Calculations on tetragonal Rb2TlPuO6 (I4/mmm) with r2SCAN yield an effective mass of electrons of 1.90 m_0.
With r²SCAN+rVV10, we obtain for C4H7AgN2O3 (C2221) an effective mass of electrons of 4.10 m_0.
Calculations on monoclinic RbBa2(N3)5 (P2/c) with r2SCAN yield an effective mass of electrons of 1.80 m_0.
Calculations on tetragonal Li2RaGeS4 (I-42m) with r2SCAN yield an effective mass of electrons of 0.48 m_0.
With r²SCAN+U, we obtain for orthorhombic NaCrU2O8 (Cmmm) an effective mass of electrons of 8.10 m_0.
Calculations on SrLaAgTe2Se (Cmcm) with r²SCAN+rVV10 yield an effective mass of electrons of 0.70 m_0.
With r²SCAN+rVV10, we obtain for monoclinic C14H15NO3 (P2_1) an effective mass of electrons of 11.00 m_0.
Calculations on cubic SrCaHfSnO6 (F-43m) with r2SCAN yield an effective mass of electrons of 0.38 m_0.